[r2SCAN] YSc₂InN₄ (space group Cmmm, no. 65), -0.5% biaxial strain in the (001) plane: lowest optical phonon at the zone centre (negative if imaginary) = 131.8 cm⁻¹
[PET-OMAD-S (machine-learned potential)] TaWSi2As2 (space group P4mm): lowest optical phonon at the zone centre (negative if imaginary) = 105.9 cm⁻¹
[HISS] CdRh2Al (space group Fm-3m), on the lattice of CdRh2In: lowest optical phonon at the zone centre (negative if imaginary) = 154.7 cm⁻¹
[SevenNet-l3i5 (machine-learned potential)] CeIrPt (space group Imma, no. 74): lowest optical phonon at the zone centre (negative if imaginary) = 28.37 cm⁻¹
[EAM (force field)] TiPd (space group Pmma, no. 51), on the lattice of TiAg: lowest optical phonon at the zone centre (negative if imaginary) = 63.23 cm⁻¹
[PBEsol+D3(BJ)] CsLi₅Bi₂ (space group P3m1, no. 156): lowest optical phonon at the zone centre (negative if imaginary) = 23.99 cm⁻¹
[PBEsol] CdBe₃Se₃Te (space group R3m, no. 160): lowest optical phonon at the zone centre (negative if imaginary) = 72.88 cm⁻¹, mean electronic relative permittivity = 6.990, long-wavelength refractive index (mean over directions) = 2.644
[PET-OMAD-S (machine-learned potential)] Cd₄Al (space group Immm, no. 71): lowest optical phonon at the zone centre (negative if imaginary) = 43.96 cm⁻¹
[HSE06] zinc silicon arsenide (ZnSiAs₂) (space group R3m, no. 160), at 1.5 GPa: lowest optical phonon at the zone centre (negative if imaginary) = 64.69 cm⁻¹
[PBEsol] Zr₅CN₄ (space group P-6m2, no. 187): lowest optical phonon at the zone centre (negative if imaginary) = 48.80 cm⁻¹, resistivity from phonons at 300 K (in the basal plane) = 72.40 μΩ cm, resistivity from phonons at 300 K (along c) = 49.17 μΩ cm, electron-phonon coupling constant λ = 0.729, electrons' mean free path at 300 K = 2.356 nm
[PET-OMat-S+D3(BJ) (machine-learned potential)] diphosphorus trisulfide (P₂S₃) (space group P2₁/c, no. 14), on the lattice of As2S3: lowest optical phonon at the zone centre (negative if imaginary) = 28.89 cm⁻¹
[HSE06] CsRbTe₂ (space group Pmc2₁, no. 26), +1% biaxial strain in the (001) plane: lowest optical phonon at the zone centre (negative if imaginary) = 26.37 cm⁻¹